{"compound": "CaSnO3", "space_group": "Pnma", "method": "Boltzmann equation in r²SCAN", "fractional contribution of intermode tunnelling to κph at T = 300 K from the phonon Boltzmann equation in r2SCAN [%]": 7.86, "ratio of maximum to minimum directional lattice thermal conductivity at 300 K from the Boltzmann transport equation with the r2SCAN functional": 1.07, "lowest principal lattice thermal conductivity at 300 K from the phonon Boltzmann equation with r2SCAN force constants [W/(m·K)]": 6.58, "mean fractional phonon linewidth ⟨Γ/ω⟩ at T = 300 K from r²SCAN [%]": 2.0, "Tr(κL)/3 at 300 K from DFT (r2SCAN) and the Boltzmann transport equation [W/(m·K)]": 6.86, "experiment": "thermal conductivity 0.0327 W/(cm K), or 3.27 W/(m K) (ceramic, 318.7 K, sample density 5.08 g/cm3, water absorption 0.57%, longitudinal heat flow)"}
{"compound": "Ca3CdO4", "space_group": "Pmmn", "method": "Boltzmann equation in r²SCAN", "fractional contribution of intermode tunnelling to κph at T = 300 K from the phonon Boltzmann equation in r2SCAN [%]": 2.36, "ratio of maximum to minimum directional lattice thermal conductivity at 300 K from the Boltzmann transport equation with the r2SCAN functional": 2.77, "lowest principal lattice thermal conductivity at 300 K from the phonon Boltzmann equation with r2SCAN force constants [W/(m·K)]": 8.89, "mean ratio of phonon line width to phonon frequency at 300 K (DFT-BTE, r2SCAN) [%]": 1.89, "Tr(κL)/3 at 300 K from DFT (r2SCAN) and the Boltzmann transport equation [W/(m·K)]": 14.56}
{"compound": "AgCdGaTe3", "space_group": "Cm", "method": "Boltzmann equation in r²SCAN+rVV10", "fractional contribution of intermode tunnelling to κph at T = 300 K from the phonon Boltzmann equation in r2SCAN [%]": 4.22, "ratio of maximum to minimum directional lattice thermal conductivity at 300 K from the Boltzmann transport equation with the r2SCAN functional": 1.34, "lowest principal lattice thermal conductivity at 300 K from the phonon Boltzmann equation with r2SCAN force constants [W/(m·K)]": 1.46, "mean ratio of phonon line width to phonon frequency at 300 K (DFT-BTE, r2SCAN) [%]": 3.43, "Tr(κL)/3 at 300 K from DFT (r2SCAN) and the Boltzmann transport equation [W/(m·K)]": 1.66, "r²SCAN+rVV10 κl,avg at T = 300 K and grain size d = 20 nm [W/(m·K)]": 0.696}
{"compound": "Al2BiP", "space_group": "I-42d", "method": "Boltzmann equation in r²SCAN+rVV10", "fractional contribution of intermode tunnelling to κph at T = 300 K from the phonon Boltzmann equation in r2SCAN [%]": 0.43, "ratio of maximum to minimum directional lattice thermal conductivity at 300 K from the Boltzmann transport equation with the r2SCAN functional": 1.18, "lowest principal lattice thermal conductivity at 300 K from the phonon Boltzmann equation with r2SCAN force constants [W/(m·K)]": 20.39, "mean ratio of phonon line width to phonon frequency at 300 K (DFT-BTE, r2SCAN) [%]": 0.55, "Tr(κL)/3 at 300 K from DFT (r2SCAN) and the Boltzmann transport equation [W/(m·K)]": 22.87}
{"compound": "MgSnP2", "space_group": "I-42d", "method": "Boltzmann equation in r²SCAN+rVV10", "fractional contribution of intermode tunnelling to κph at T = 300 K from the phonon Boltzmann equation in r2SCAN [%]": 0.72, "ratio of maximum to minimum directional lattice thermal conductivity at 300 K from the Boltzmann transport equation with the r2SCAN functional": 1.13, "lowest principal lattice thermal conductivity at 300 K from the phonon Boltzmann equation with r2SCAN force constants [W/(m·K)]": 17.90, "mean ratio of phonon line width to phonon frequency at 300 K (DFT-BTE, r2SCAN) [%]": 0.75, "Tr(κL)/3 at 300 K from DFT (r2SCAN) and the Boltzmann transport equation [W/(m·K)]": 18.70}
{"compound": "HgSnS3", "space_group": "P21/m", "method": "Boltzmann equation in r²SCAN+rVV10", "fractional contribution of intermode tunnelling to κph at T = 300 K from the phonon Boltzmann equation in r2SCAN [%]": 9.93, "mean fractional phonon linewidth ⟨Γ/ω⟩ at T = 300 K from r²SCAN [%]": 3.6}
{"compound": "MgGa2SnN4", "space_group": "I-42m", "method": "Boltzmann equation in r²SCAN", "fractional contribution of intermode tunnelling to κph at T = 300 K from the phonon Boltzmann equation in r2SCAN [%]": 0.22, "ratio of maximum to minimum directional lattice thermal conductivity at 300 K from the Boltzmann transport equation with the r2SCAN functional": 1.04, "lowest principal lattice thermal conductivity at 300 K from the phonon Boltzmann equation with r2SCAN force constants [W/(m·K)]": 67.44, "mean ratio of phonon line width to phonon frequency at 300 K (DFT-BTE, r2SCAN) [%]": 0.41, "average κL (r2SCAN, 300 K) [W/(m·K)]": 68.2}
{"compound": "MgZn2S3", "space_group": "Cmc21", "method": "Boltzmann equation in r²SCAN", "fractional contribution of intermode tunnelling to κph at T = 300 K from the phonon Boltzmann equation in r2SCAN [%]": 0.90, "ratio of maximum to minimum directional lattice thermal conductivity at 300 K from the Boltzmann transport equation with the r2SCAN functional": 1.16, "r2SCAN phonon thermal conductivity κph in the direction of poorest heat conduction at 300 K [W/(m·K)]": 14.5, "mean ratio of phonon line width to phonon frequency at 300 K (DFT-BTE, r2SCAN) [%]": 1.33, "Tr(κL)/3 at 300 K from DFT (r2SCAN) and the Boltzmann transport equation [W/(m·K)]": 15.59}
{"compound": "Mg2GeO4", "space_group": "Fd-3m", "method": "Boltzmann equation in r²SCAN", "fractional contribution of intermode tunnelling to κph at T = 300 K from the phonon Boltzmann equation in r2SCAN [%]": 2.00, "ratio of maximum to minimum directional lattice thermal conductivity at 300 K from the Boltzmann transport equation with the r2SCAN functional": 1.00, "lowest principal lattice thermal conductivity at 300 K from the phonon Boltzmann equation with r2SCAN force constants [W/(m·K)]": 34.25, "mean ratio of phonon line width to phonon frequency at 300 K (DFT-BTE, r2SCAN) [%]": 0.80, "Tr(κL)/3 at 300 K from DFT (r2SCAN) and the Boltzmann transport equation [W/(m·K)]": 34.25}
{"compound": "dolomite-type BaTi(BO3)2", "method": "Boltzmann equation in r²SCAN", "fractional contribution of intermode tunnelling to κph at T = 300 K from the phonon Boltzmann equation in r2SCAN [%]": 20.06, "ratio of maximum to minimum directional lattice thermal conductivity at 300 K from the Boltzmann transport equation with the r2SCAN functional": 3.49, "lowest principal lattice thermal conductivity at 300 K from the phonon Boltzmann equation with r2SCAN force constants [W/(m·K)]": 0.95, "mean fractional phonon linewidth ⟨Γ/ω⟩ at T = 300 K from r²SCAN [%]": 5.6, "Tr(κL)/3 at 300 K from DFT (r2SCAN) and the Boltzmann transport equation [W/(m·K)]": 2.52}
{"compound": "CuBe2GaS4", "space_group": "I-42m", "method": "Boltzmann equation in r²SCAN", "fractional contribution of intermode tunnelling to κph at T = 300 K from the phonon Boltzmann equation in r2SCAN [%]": 0.74, "ratio of maximum to minimum directional lattice thermal conductivity at 300 K from the Boltzmann transport equation with the r2SCAN functional": 1.21, "lowest principal lattice thermal conductivity at 300 K from the phonon Boltzmann equation with r2SCAN force constants [W/(m·K)]": 17.55, "mean ratio of phonon line width to phonon frequency at 300 K (DFT-BTE, r2SCAN) [%]": 0.78, "average κL (r2SCAN, 300 K) [W/(m·K)]": 20.0}
{"compound": "Li2MgSiS4", "space_group": "Pmn21", "method": "Boltzmann equation in r²SCAN+rVV10", "fractional contribution of intermode tunnelling to κph at T = 300 K from the phonon Boltzmann equation in r2SCAN [%]": 1.54, "ratio of maximum to minimum directional lattice thermal conductivity at 300 K from the Boltzmann transport equation with the r2SCAN functional": 1.85, "lowest principal lattice thermal conductivity at 300 K from the phonon Boltzmann equation with r2SCAN force constants [W/(m·K)]": 6.34, "mean ratio of phonon line width to phonon frequency at 300 K (DFT-BTE, r2SCAN) [%]": 0.97, "Tr(κL)/3 at 300 K from DFT (r2SCAN) and the Boltzmann transport equation [W/(m·K)]": 9.90}
{"compound": "HfVO4", "space_group": "C2/m", "method": "Boltzmann equation in r²SCAN", "fractional contribution of intermode tunnelling to κph at T = 300 K from the phonon Boltzmann equation in r2SCAN [%]": 4.93, "mean ratio of phonon line width to phonon frequency at 300 K (DFT-BTE, r2SCAN) [%]": 2.40}
{"compound": "SrCa4O5", "space_group": "C2/m", "method": "Boltzmann equation in r²SCAN", "fractional contribution of intermode tunnelling to κph at T = 300 K from the phonon Boltzmann equation in r2SCAN [%]": 5.09, "ratio of maximum to minimum directional lattice thermal conductivity at 300 K from the Boltzmann transport equation with the r2SCAN functional": 1.71, "r2SCAN phonon thermal conductivity κph in the direction of poorest heat conduction at 300 K [W/(m·K)]": 5.59, "mean ratio of phonon line width to phonon frequency at 300 K (DFT-BTE, r2SCAN) [%]": 1.93, "Tr(κL)/3 at 300 K from DFT (r2SCAN) and the Boltzmann transport equation [W/(m·K)]": 7.69}
{"compound": "ScInS3", "space_group": "Cmc21", "method": "Boltzmann equation in r²SCAN+rVV10", "fractional contribution of intermode tunnelling to κph at T = 300 K from the phonon Boltzmann equation in r2SCAN [%]": 2.27, "ratio of maximum to minimum directional lattice thermal conductivity at 300 K from the Boltzmann transport equation with the r2SCAN functional": 5.82, "lowest principal lattice thermal conductivity at 300 K from the phonon Boltzmann equation with r2SCAN force constants [W/(m·K)]": 1.40, "mean ratio of phonon line width to phonon frequency at 300 K (DFT-BTE, r2SCAN) [%]": 1.82, "Tr(κL)/3 at 300 K from DFT (r2SCAN) and the Boltzmann transport equation [W/(m·K)]": 5.16}
{"compound": "Bi4Al2S9", "space_group": "P-3c1", "method": "Boltzmann equation in r²SCAN+rVV10", "fractional contribution of intermode tunnelling to κph at T = 300 K from the phonon Boltzmann equation in r2SCAN [%]": 33.34, "ratio of maximum to minimum directional lattice thermal conductivity at 300 K from the Boltzmann transport equation with the r2SCAN functional": 1.29, "lowest principal lattice thermal conductivity at 300 K from the phonon Boltzmann equation with r2SCAN force constants [W/(m·K)]": 1.11, "mean ratio of phonon line width to phonon frequency at 300 K (DFT-BTE, r2SCAN) [%]": 4.23, "Tr(κL)/3 at 300 K from DFT (r2SCAN) and the Boltzmann transport equation [W/(m·K)]": 1.22}